Computed values

crystal	space group	case	method	remark	substitutional energy [eV]
O<sub>4</sub>Se<sub>2</sub>Si<sub>3</sub>	C2	boron incorporated on the silicon sublattice (4-fold site), 1 out of 9	PBE+D3(BJ)	doubtful: it includes the strain energy of another functional's geometry	1.92
ordered Ga<sub>0.75</sub>Al<sub>0.25</sub>As<sub>0.75</sub>Sb<sub>0.25</sub>	Amm2	cadmium incorporated on the aluminum sublattice, 1 out of 4	PET-MAD-S 1.6 (machine-learned potential)	-	0.80